Simulation summary

RuMoCN (space group No. 38) / PET-OMat-S (machine-learned potential) / lowest optical phonon at the zone centre (negative if imaginary) -62.54 cm⁻¹